DFT results

## Sr6As3P (P21/c)
r2SCAN+rVV10 shifted to the HSE06 gap results
refractive index at long wavelengths: 2.68
electronic permittivity: 7.19
refractive index at 589 nm: 3.33
birefringence at long wavelengths: 0.051
birefringence at 589 nm: 0.247
onset of direct absorption at 1 per μm: 1.54 eV